Simulation summary

| Formula | Symmetry | System | Method | Remark | Mean radial shift ⟨Δr⟩ of the defect's first neighbours (negative if inward) [angstrom] | Largest displacement of a host atom [angstrom] |
|---|---|---|---|---|---|---|
| ordered In<sub>0.4</sub>Al<sub>0.6</sub>As<sub>0.2</sub>Sb<sub>0.8</sub> | No. 8 | neutral Sb vacancy (V<sub>Sb</sub>) (site 2 of 4), 30 atoms/cell | PBE | - | -0.504 | 1.657 |
| ZrSiC<sub>2</sub> | No. 156 | neutral Zr vacancy (V<sub>Zr</sub>) (site 2 of 3), 36 atoms/cell | PBE | - | 0.103 | 0.224 |
| TiPt2Se6 | P-3m1 | neutral Se vacancy (site 1 of 3), 36-atom cell | PBE+D3(BJ) | - | 0.004 | 0.045 |
| Ti<sub>3</sub>CN<sub>2</sub> | No. 12 | neutral N antisite on the C site (N<sub>C</sub>), 30 atoms/cell | PBEsol | - | 0.011 | 0.021 |
| ordered Cd<sub>0.5</sub>Zn<sub>0.5</sub>S | No. 160 | neutral Cd vacancy (V<sub>Cd</sub>) (site 2 of 2), 32 atoms/cell | PBEsol | - | -0.214 | 0.228 |
| L10 PtFe | No. 123 | neutral Pt vacancy (V<sub>Pt</sub>), 32 atoms/cell | PBEsol | not the ground state | -0.051 | 0.055 |
| Na2PtC2 | P-3m1 | neutral Pt vacancy, 30-atom cell | r2SCAN | - | -0.001 | 0.121 |
| InGa2SbAs2 | P3m1 | neutral Ga-on-As antisite (next to 3 Ga and 1 In), 24-atom cell | PBEsol | - | -0.055 | 0.083 |
| ordered AlP<sub>0.25</sub>As<sub>0.75</sub> | No. 25 | neutral As antisite on the P site (As<sub>P</sub>), 32 atoms/cell | r2SCAN | - | 0.061 | 0.061 |
| ScBiAl<sub>2</sub>O<sub>6</sub> | No. 146 | neutral Bi vacancy (V<sub>Bi</sub>), 40 atoms/cell | r2SCAN | - | 0.082 | 0.203 |
| Zr2Ge2SeS | P4mm | V_Se⁰ defect, simulation box of 24 atoms | LDA | - | -0.011 | 0.060 |
| SnSi5 | P-3m1 | neutral Si vacancy (site 2 of 5), 36-atom cell | PBEsol | - | -0.473 | 1.988 |